DFT results

Crystal & Space group & System & Theory & Result \\
\hline
Ga$_3$AlAs$_2$Sb$_2$ & P3m1 & (11$\bar{2}$0) in-plane biaxial strain of -3%, no out-of-plane cell relaxation & r2SCAN & strain energy 23.47 meV atom⁻¹; average in-plane stress (σ$_{xx}$ + σ$_{yy}$)/2 (tensile > 0) -5.209 GPa \\
Ag$_2$CdGeSeTe$_3$ & Cm & +2% [100] uniaxial strain & PBEsol & strain energy 1.399 meV atom⁻¹; tension-positive uniaxial stress 0.753 GPa \\
Ba4N2HBr & R-3m & +1.5% biaxial strain in the (0001) plane & r2SCAN & strain energy 2.843 meV atom⁻¹; average in-plane stress (σ$_{xx}$ + σ$_{yy}$)/2 (tensile > 0) 1.123 GPa \\
AuPS$_2$ & Cm & +1.6% [001] uniaxial strain & rVV10 & strain energy 0.843 meV atom⁻¹; tension-positive uniaxial stress 0.752 GPa \\
TaV$_2$SiC$_4$ & P3m1 & (10$\bar{1}$0) in-plane biaxial strain of -2% & PET-OMat-S (machine-learned potential) & strain energy 9.416 meV atom⁻¹; average in-plane stress (σ$_{xx}$ + σ$_{yy}$)/2 (tensile > 0) -6.342 GPa \\
BeCd$_2$ZnS$_4$ & R3m & [11$\bar{2}$0] axis strained by +2.4%, remaining dimensions unchanged & r2SCAN & strain energy 3.448 meV atom⁻¹; tension-positive uniaxial stress 2.134 GPa \\
Cd2ZnSeTe2 & I-4m2 & +2.4% shear strain between [001] and [100] & r2SCAN & strain energy 1.326 meV atom⁻¹; stress in shear 0.575 GPa \\
TaAsO5 & P4/nmm & -2.4% uniaxial strain along [110] & optPBE-vdW & strain energy 3.536 meV atom⁻¹; tension-positive uniaxial stress -3.375 GPa \\
CaCd$_2$Zn$_2$Te$_5$ & R3m & [0001] axis strained by +1.5%, remaining dimensions unchanged & r2SCAN+rVV10 & strain energy 1.813 meV atom⁻¹; tension-positive uniaxial stress 1.145 GPa \\
MgSnP2 & I-42d & +3.6% uniaxial strain along [110], other dimensions held & PBEsol & strain energy 9.479 meV atom⁻¹; tension-positive uniaxial stress 3.321 GPa \\
In$_4$GaSb$_5$ & Imm2 & (001) in-plane biaxial strain of +2.4%, no out-of-plane cell relaxation & LDA & strain energy 11.65 meV atom⁻¹; average in-plane stress (σ$_{xx}$ + σ$_{yy}$)/2 (tensile > 0) 2.272 GPa \\
Ga$_3$Al$_2$As$_3$P$_2$ & Cm & +2.25% [001]/[010] shear strain & MACE-MPA-0 (machine-learned potential) & strain energy 1.846 meV atom⁻¹; stress in shear 1.173 GPa \\